Computed values

t-phase Hf$_{0.5}$Zr$_{0.5}$O$_2$ (P42/nmc) with 6.25% Gd (cation-site basis) and 1.56% compensating O vacancies (O-site basis), Hf$_{15}$Zr$_{15}$Gd$_2$O$_{63}$ SQS supercell, one configuration, matched to the polar phase's (001) plane at +1% biaxial strain, own lowest-energy orientation; r2SCAN+rVV10 (remark: the tetragonal cell is distorted, and is tetragonal only on average); Z*(Gd), mean 4.02 e; Z*(Hf), mean 5.21 e; Z*(Zr), mean 5.29 e; Z*(O), mean -2.63 e